First-principles data

V (Im-3m), Co at a substitutional site, with 12.5% cobalt
functional: HISS
density of states within about 0.4 eV of the Fermi level: 0.827 states/eV per atom

Nb1 Ta1 W2 (Fm-3m)
functional: r2SCAN+SOC
density of states within about 0.4 eV of the Fermi level: 0.759 states/eV per atom

Al1 Pt1 Zn2 (P63/mmc), neutral vacant Al site, supercell of 32 atoms
functional: HSE06
density of states within about 0.4 eV of the Fermi level: 0.226 states/eV per atom

As2 Hf1 S2 Zr1 (C2)
functional: HSE06
density of states within about 0.4 eV of the Fermi level: 0.126 states/eV per atom

Al3 Ni2 Pt1 (Pmmm), Ga-on-Al substitution (next to 6 Al, 6 Ni and 2 Pt), 1 of 12 replaced
functional: r2SCAN+SOC
density of states within about 0.4 eV of the Fermi level: 0.407 states/eV per atom

Mg9 Si5 (P63/m)
functional: optPBE-vdW
density of states within about 0.4 eV of the Fermi level: 0.103 states/eV per atom

FeSi2 (P4/mmm), Sc substituting for Fe, 12.5% Sc
functional: PBEsol+SOC
density of states within about 0.4 eV of the Fermi level: 0.492 states/eV per atom
net spin moment of the cell: 2.184 μB
largest spin moment on one atom: 0.364 μB
largest orbital moment on one atom, in size: 0.004 μB

Ag1 Pt2 Sc1 (I4/mmm), Li-on-Ag substitution, 1 of 8 replaced
functional: HSE06
density of states within about 0.4 eV of the Fermi level: 0.272 states/eV per atom

Ca2 Mg1 O6 Ru1 (C2/m), Sr-on-Mg substitution, 1 of 4 replaced
functional: r2SCAN
density of states within about 0.4 eV of the Fermi level: 0.295 states/eV per atom
spin polarisation near the Fermi level: 98.38 %
net spin moment of the cell: 8 μB
largest spin moment on one atom: 1.216 μB

Al1 Pd5 Pt2 (Pbam), neutral vacant Al site, supercell of 32 atoms
functional: SCAN+rVV10
density of states within about 0.4 eV of the Fermi level: 1.061 states/eV per atom

Hf2 Si1 (I4/mcm)
functional: HSE06
density of states within about 0.4 eV of the Fermi level: 0.300 states/eV per atom

CuAl2Se4 (P-42m), neutral Al vacancy, 28-atom cell
functional: PBEsol
remark: doubtful: the average over energy may be far from the value at the Fermi level itself, and can even change the other way
density of states within about 0.4 eV of the Fermi level: 0.411 states/eV per atom

Zr3CrAl2C2 (P3m1), neutral Al-on-Zr antisite (site 1 of 3), 32-atom cell
functional: PBEsol
density of states within about 0.4 eV of the Fermi level: 0.521 states/eV per atom
spin polarisation near the Fermi level: 4.64 %
net spin moment of the cell: 4.421 μB
largest spin moment on one atom: 1.205 μB

Cr1 Ru3 (P63/mmc)
functional: HSE06
density of states within about 0.4 eV of the Fermi level: 0.817 states/eV per atom
shear modulus (Hill average): 182.6 GPa
Young's modulus (Hill average): 465.2 GPa
elastic constant C11: 560.6 GPa
elastic constant C12: 202.4 GPa
elastic constant C13: 232.2 GPa

Ga3 Pt4 Sn1 Sr2 (P-4m2), Cd-on-Sn substitution, 1 of 4 replaced
functional: HSE06
density of states within about 0.4 eV of the Fermi level: 0.398 states/eV per atom

Ta3WS7Se (Cm), neutral Ta vacancy (site 3 of 3), 36-atom cell
functional: HISS
density of states within about 0.4 eV of the Fermi level: 0.417 states/eV per atom

Pd2B (Pnnm), Ge substituting for Pd, 1 in 16
functional: PBEsol
density of states within about 0.4 eV of the Fermi level: 0.260 states/eV per atom

AlB2-type HfB2 (P6/mmm), Te substituting for B, 1 in 16
functional: LDA
density of states within about 0.4 eV of the Fermi level: 0.265 states/eV per atom

C4 Mo1 Ti3 (R-3m), neutral vacant Mo site, supercell of 32 atoms
functional: r2SCAN
density of states within about 0.4 eV of the Fermi level: 0.246 states/eV per atom

TaWIr6 (P4/mmm)
functional: HISS
density of states within about 0.4 eV of the Fermi level: 0.309 states/eV per atom

Ag1 Ca2 Ge3 Zn4 (P-4m2), neutral vacant Ca site, supercell of 30 atoms
functional: HSEsol
density of states within about 0.4 eV of the Fermi level: 0.248 states/eV per atom

C2 N3 Nb3 Ta2 (P3m1)
functional: r2SCAN-L
density of states within about 0.4 eV of the Fermi level: 0.461 states/eV per atom

Sr2Au3Zn4Sn (P-4m2)
functional: HSE06
density of states within about 0.4 eV of the Fermi level: 0.374 states/eV per atom

B1 Fe6 Ge2 (P-62m), Sb-on-Ge substitution, 1 of 6 replaced
functional: PBEsol
density of states within about 0.4 eV of the Fermi level: 0.706 states/eV per atom
spin polarisation near the Fermi level: -52.89 %
net spin moment of the cell: 37.4 μB
largest spin moment on one atom: 2.290 μB